Simulation summary

crystal  system  functional  remark  net Ir growth per cycle at 100 °C [atoms/nm²]
thermal ALD of Ir on Ir(111) from Ir(CH2CHCHCH2)Cp, then (CH3)2NNH2  doses: 10 Pa for 2 s then 100 Pa for 10 s, with 5 s purges  a mean-field microkinetic model on rev-vdW-DF2 (worse than guessing on published processes)  this model missed its lab check; the model has no sink for the precursor's carbon, so any that stays limits growth; no growth of Ir, with solid C favoured; that may be false, as this functional puts deposition too far uphill; not yet steady  0.0053